- fluorine-terminated m-ZrO2(-111) with a F surface density of 18.0 nm⁻², top Zr atom (originally bonded to 6 F; already out on the surface, 6.4 Å from its lattice site) carrying 3 acac (the surface has 3 F fewer), after surface restructuring, in a cell of 1.33 nm²: r²SCAN+rVV10 (remark: crowded by its periodic images; the surface has many rebuilt forms, and lower ones may exist; the surface is metastable, as it has a lower form) Zr Bader charge 2.79 e, total Bader charge of the ligands -1.75 e, displacement of the Zr atom toward the vacuum -0.05 angstrom, shortest zirconium–surface bond length 2.12 angstrom, number of unbroken bonds between the Zr atom and the surface 2
- β-phase ZrF4(100) with a single added ZrF4 unit, added Zr atom (originally bonded to 6 F) carrying 4 OH (the surface has 4 F fewer), cell area 1.54 nm²: r²SCAN+rVV10 Zr Bader charge 2.80 e, total Bader charge of the ligands -2.58 e, displacement of the Zr atom toward the vacuum -0.44 angstrom, shortest zirconium–surface bond length 2.11 angstrom, number of unbroken bonds between the Zr atom and the surface 1
- tetragonal ordered Mg0.5Zn0.5Se (space group P-4m2), Zr_{Zn} center, ordered phase of the alloy: r²SCAN+rVV10 net atomic charge of Zr from Bader analysis, defect charge state +2 2.02 e, net atomic charge of Zr from Bader analysis, defect charge state +1 1.75 e, net atomic charge of Zr from Bader analysis, defect charge state 0 1.40 e